[DFT-PBEsol] rhombohedral PdCoOS (R3m), (11-20) biaxial strain, ε = +2% (remark: doubtful): shortest O–neighbor distance in the first coordination shell = 2.009 angstrom
[PET-MAD-S 1.6 (machine-learned potential)] cubic AlW₃ (Fm-3m): cell volume per atom = 16 Å³/atom